Calculated properties

## bare In0.5Ga0.5As(110), etch step *InCl2 + Cl2(g) → *InCl2-Cl + Cl (on 1 As and 1 In), where Cl is shared with In (Cl2 splitting its Cl-Cl bond; once the site has reacted with 2 Cl2), 1.46 nm² cell
HSE06-D3(BJ)//r²SCAN+rVV10 results
remark: not checked against measurements; the alloy is an ordered stand-in
reaction energy ΔE for the same dissociation step (most stable product found relative to the isolated reactants, possibly bonded differently than in the equation): -2.70 eV